1. Ni₂MgGe in Fm3̄m: PBEsol elastic modulus C44 74.29 GPa, Poisson's ratio (Voigt–Reuss–Hill average) 0.359, polycrystalline longitudinal sound velocity 5.327 km s⁻¹, transverse acoustic velocity vT in polycrystalline form 2.501 km s⁻¹, Debye temperature (elastic) 362.1 K
2. zinc-blende ZnS in F-43m, -2% uniaxial strain along [111]: Stillinger-Weber (force field) energy difference ΔE with respect to the unstrained lattice 1.719 meV/atom, uniaxial stress (+ tensile, − compressive) -1.441 GPa
3. BePdF6 in R-3: WC hole eff. mass (directional harmonic avg.) 3.069 m₀
4. Ag3AsS3 in C2/c, -1% uniaxial strain along [001]: LDA hole eff. mass (directional harmonic avg.) 0.856 m₀